First-principles data

| compound | symmetry | system | method | remark | result |
|---|---|---|---|---|---|
| bixbyite In2O3 | Ia-3, no. 206 | (H_i + Mo_In) complex, 6-fold O-coordinated In site, mean distance 2.19 Å, total magnetic moment 1 μB for q = +3 and 2 μB for q = +2 | DFT (r2SCAN) | the pair isn't bound at some charges | offset ΔQ of the potential energy curve minima for charge states +3 and +2 1.85 amu^½ Å; largest atom displacement on changing charge state, +3/+2 0.18 angstrom |
| interfacial N dangling bond backed by three Ga, with F added, in Al2O3/GaN(0001) | - | 1.2 Å deep in GaN, interface 2, N-face (000-1) GaN/Al2O3 | TASK | one site in one model; shallow levels aren't counted; a lower structure may be missing; the passivant doesn't stay bonded at the defect; the defect moves or rebonds away from this site; its depth differs with its charge | most stable defect charge state with the Fermi energy at the valence-band maximum of GaN 0.00 e; thermodynamically stable charge state at EF = E_CBM in GaN -2 e |
| F-terminated m-HfO2(-111) (18.3 F nm⁻²) | - | reaction Hf(C2H5)2* + F* + Zn(C2H5)2(g) → Hf(C2H5)3* + ZnF(C2H5)(g) at a top Hf atom (originally bonded to 6 F; already out on the surface, 6.3 Å from its lattice site), 1.31 nm² supercell with the surface rebuilt | RPBE//r2SCAN+rVV10 | not checked against measurements; the surface has many rebuilt forms, and lower ones may exist; the surface is metastable, as it has a lower form | reaction energy ΔE for taking up the ligand 1.51 eV |
| a single Zn adatom on TiN(111), with a full layer of NH in the places of the next N | - | - | r2SCAN+rVV10 | this method missed its lab check on metal adatoms; an idealized termination | E_ads (vs. isolated atom, negative = bound) -0.210 eV |